Within DFT-r2SCAN, O trapped at a vacancy of Al in PtAl2 (Fm-3m) (remark: not checked against measurements; the lowest interstitial has a host atom off its site, which may take a high barrier to reach; in the undisturbed crystal it would dissolve less, bind to vacancies more strongly and perhaps move faster) is found to have a log₁₀ c$_v$ for 50% O trapping at 100 °C (c$_v$ in vacancies per host atom) of -3.7, a log₁₀ c$_v$ for 50% O trapping at 400 °C (c$_v$ in vacancies per host atom) of -1.9 and a log₁₀ c$_v$ for 50% O trapping at 800 °C (c$_v$ in vacancies per host atom) of -1.1. Within r²SCAN ΔSCF on r²SCAN+rVV10 geometries, a Y atom (in C10H10Y; bonded to 10 C, and to 2 O of the surface) of the adsorbed product of the step O-H* + YCp3 → O-Y(C5H5)2* + CpH on hydroxylated α-cristobalite SiO$_2$(101) (single silanols, 4.9 OH/nm²) (coverage = 0.61/nm2) (remark: not checked against measurements; the product may have lower forms; less sure for a transition metal in a compound) is found to have a core-level Y 3d5/2 binding-energy shift (relative to Y bonded to 15 C in gaseous YCp3) of -0.31 eV, an initial-state part of the Y 3d5/2 shift (relative to Y bonded to 15 C in gaseous YCp3) of -0.05 eV and a final-state (screening) part of the Y 3d5/2 shift (relative to Y bonded to 15 C in gaseous YCp3) of -0.26 eV. the reaction SiH3Cl* → SiH2Cl* + H* on Si-terminated TaSi2(10-12) precovered with 11.8 Si per nm² (1.53 nm² cell) was studied in rev-vdW-DF2 (remark: not checked against measurements), where its ΔE$_{rxn}$ (species adsorbed separately) equals -1.07 eV. Within r²SCAN molecular dynamics, the recoil ejection of Mo from the surface of initially adsorbate-free Mo(100) slab with S added at an areal density of 10.1 nm⁻² (Mo pushed directly away from the surface along its normal, 9 Mo-Mo and 4 Mo-S bonds holding it, 1.56 Å beneath the uppermost atom, 0.79 nm² cell at 0 K) (remark: this method missed its lab check on differences between elements' cohesive energies; it probably has to squeeze past another atom) is found to have a minimum recoil kinetic energy needed to escape the surface of 10.8 eV and a minimum recoil energy for ejection over the removal energy at frozen geometry of 1.48. Within harmonic transition-state theory on rev-vdW-DF2, the dissociation of adsorbed AlH(CH$_3$)$_2$ into adsorbed Al(CH$_3$)$_2$ and H on Al/Rh-terminated RhAl(110) at a preadsorbed Rh coverage of 15.8 nm⁻² (supercell area of 1.01 nm²) (remark: this method missed its lab check on clean surfaces' barriers) is found to have a log10 of the reactive sticking coefficient at 300 °C of 0.0. Within r²SCAN + Landauer transport, Co substituting for Al at the Σ5 (310)[001] symmetric tilt grain boundary in L12 Al$_3$Sc (with 1.89 solute atoms per square nanometre) (remark: this method missed its lab check on pure metals' clean boundaries; may not be converged) is found to have an additional specific resistance due to the solute of 0.080 fΩ m², an area-normalized resistance of 1.87 fΩ m², a mean electron reflection probability of 52.0 % and a conductance per area from the Landauer formula of 0.2774 ×10¹⁵ S/m². An In atom (with a share of the trapped electrons; neighbours O at 2.13, 2.14 and 2.16 Å; nearest metal Zn at 2.72 Å; 1.57 Å from the defect) at an O vacancy with one H 2.5 Å away (charge -1; as H on metal; the missing O was bonded to 1 In and 3 Zn; the metals nearest to the vacant site are In at 1.6 Å, Zn at 1.8 Å, Zn at 1.8 Å, Zn at 2.1 Å and In at 3.4 Å) in amorphous In-Zn-O with In:Zn = 1:2 was studied in HSE06 ΔSCF on r²SCAN geometries (remark: not checked against measurements; a learned potential made the glass; it may ionize in a larger cell; metals trap two of the electrons, and in HSE06 such forms are almost never as stable as charge +1; without the cell's charged background, about 0.2 eV higher per unit of positive charge), where its XPS chemical shift ΔE$_b$ of the In 3d level relative to its mean in the defect-free film equals -0.24 eV. a short-circuited metal-insulator-metal stack (metal: Pt(111), insulator: wurtzite Al$_{0.67}$Sc$_{0.33}$N(0001)) (8 cation planes thick, ordered alloy with zigzag chains of the rarer cation, fcc Pt strained to fit the film, abrupt single-domain model, polarized from bottom to top, with one added H atom in the layer of cation plane 6 from the bottom, one per 55 Å², neutral cell, planes counted from the interface that the polarization points away from) was studied in r²SCAN+rVV10 (remark: not checked against measurements), where its layer-projected DOS at the Fermi energy, cation layer 7 equals 0.0078 per eV per cation and its layer-projected DOS at the Fermi energy, cation layer 8 equals 0.018 per eV per cation.